Calculated properties

orthorhombic KNa₅(O₂)₃ (Amm2) was studied in HSE06, on the structure from r2SCAN, where its HSE06 electronic dielectric constant equals 2.31.

Within HSE06, on the structure from r2SCAN, orthorhombic ScSbO₃ (Pnma) is found to have a HSE06 electronic dielectric constant of 5.29.

Within HSE06, on the structure from r2SCAN, orthorhombic gadolinium silver titanium oxide (GdAgTi₂O₆) (Pmc2₁) is found to have a HSE06 electronic dielectric constant of 5.39.

Within HSE06, on the structure from r2SCAN+rVV10, rhombohedral Li₃Ti₄Ni₄In₃Sn (R3m) is found to have a HSE06 electronic dielectric constant of 23.27.

Within HSE06, on the structure from r2SCAN+rVV10, monoclinic disodium trisulfide (C2/c) is found to have a HSE06 electronic dielectric constant of 4.15.

monoclinic InSbS (C2/m) was studied in HSE06, on the structure from r2SCAN+rVV10, where its HSE06 electronic dielectric constant equals 7.99.

Within HSE06, on the structure from r2SCAN+U, inverse trirutile Cr₂MoO₆ is found to have a HSE06 electronic dielectric constant of 6.50.

monoclinic gadolinium bismuth iron oxide (GdBiFe₂O₆) (Pm) was studied in HSE06, on the structure from r2SCAN, where its HSE06 electronic dielectric constant equals 5.64.

Within HSE06, on the structure from r2SCAN+rVV10, monoclinic MoTeSe (Pm) is found to have a HSE06 electronic dielectric constant of 13.56.

Within HSE06, on the structure from r2SCAN, triclinic KAsP₂O₇ (P1̄) is found to have a HSE06 electronic dielectric constant of 2.43.

triclinic Sn₈Si₄TeSe₅S₁₀ (P1) was studied in HSE06, on the structure from r2SCAN+rVV10, where its HSE06 electronic dielectric constant equals 7.96.

Within HSE06, on the structure from r2SCAN, NaGa3(N3)N3 (Pmn21) is found to have a HSE06 electronic dielectric constant of 4.09.

rhombohedral tin(II) oxide (R3) was studied in HSE06, on the structure from r2SCAN+rVV10, where its HSE06 electronic dielectric constant equals 6.74.

Within HSE06, on the structure from r2SCAN+D4, SiTe (Cmc21) is found to have a HSE06 electronic dielectric constant of 9.44.

Within HSE06, on the structure from r2SCAN+rVV10, tetragonal silicon(IV) selenide (I4̄2d) is found to have a HSE06 electronic dielectric constant of 5.81.

In the lab, MoTe2 (P63/mmc) shows an electronic permittivity of 8.4 (2H, along c, 77 K, derived from reflectance at 1.6 um, liquid-nitrogen temperature). 2H-molybdenum(IV) telluride was studied in HSE06, on the structure from r2SCAN+D4, where its HSE06 electronic dielectric constant equals 14.71.